Simulation summary

Q: What does r2SCAN+rVV10 give for MnNa<sub>2</sub>TeO<sub>6</sub> (P-31c)?
A: The rigidity modulus is 52 GPa and the modulus of elasticity in tension is 132 GPa.

Task: estimate the r2SCAN result for In<sub>3</sub>Cu<sub>4</sub>Zr<sub>4</sub>Ge (P-43m).
Answer: computed band-gap energy 0.0 eV

Q: What does r2SCAN give for Ga<sub>2</sub>Ni<sub>2</sub>YCa (P4mm)?
A: The computed band-gap energy is 0.0 eV.

Task: estimate the r2SCAN result for Ga<sub>2</sub>Zn<sub>8</sub>O<sub>11</sub> (P-3m1).
Answer: density 6.45 g cm⁻³, energy relative to competing phases 126 meV atom⁻¹ and cohesive energy E<sub>c</sub> 3.92 eV/atom